First-principles data

Crystal  System  Theory  Average N–W bond length over 3 bonds to the defect N [Å]  net μ_spin [Bohr magnetons]
2H-tungsten diselenide  pair made of a missing Se atom and substitutional N on the Se site (v_Se–N_Se), 2H polytype, at the measured lattice, charge 0, C1 but nearly C3v symmetry  DFT (r2SCAN)  1.947  1